{"compound": "polar orthorhombic (Pca21) ZrO2 with Ce on 6.25% of the cation sites", "system": "(111) film at +3% biaxial strain, one quasi-random Zr30Ce2O64 cell", "method": "PBEsol", "remark": "not checked against measurements", "εr^S (static, mean)": 35.7, "film k value (static, out-of-plane, fixed strain)": 36.5, "one third of the trace of the optical dielectric tensor": 5.64, "low-frequency dielectric constant along [100], the long axis, at constant strain": 24.9, "low-frequency dielectric constant along [010], clamped cell": 37.4, "static dielectric constant along the polar c axis at fixed strain": 44.7}